aqueous cleavage of the Si-O bond of Si(CH3)3-OSiH3 (a cluster model of a low-k organosilicate) by H2O2 (keeping its O-O bond), 3 extra explicit H2O, [etchant] = 1 M, associative pathway; r2SCAN-D4/SMD//B3LYP-D4 (remark: this method missed its lab check; the change with temperature is unreliable); base-10 logarithm of the per-bond Eyring rate in s⁻¹ at 80 °C and an etchant concentration of 1 mol L⁻¹: -7.0
gas-phase ligand exchange Pt(CH3)2(cod) + Si2H6 → PtH(CH3)(cod) + CH3SiH2SiH3, cod: 1,5-cyclooctadiene; r2SCAN-D4//ωB97X-D3(BJ) (remark: not checked against measurements; part of the path wasn't followed, so the barrier may be higher); singlet TS enthalpy at 298 K with respect to the isolated reactants (step 2 of 2): 57.3 kJ/mol
wurtzite GaN with Zn on 8.33% of the cation sites and Si on 8.33% of the cation sites, stress-free, one quasi-random Ga40Zn4Si4N48 cell, single domain; HSE06 (remark: the same calculation in r2SCAN+rVV10 missed its lab check); d33 piezoelectric coefficient: 2.5 pm/V; d31 piezoelectric coefficient: -1.3 pm/V; d15 piezoelectric coefficient: -2.9 pm/V; clamped-film piezoelectric coefficient d33,f along c: 1.81 pm/V
the reaction MoO2Cl2* + B* → MoO2Cl* + BCl* on Mo(111); r2SCAN+rVV10//rev-vdW-DF2 (remark: the same calculation in rev-vdW-DF2 missed its lab check; the barrier may be too low, as DFT didn't follow the whole path); activation energy Ea (reference: reactants adsorbed separately): 0.93 eV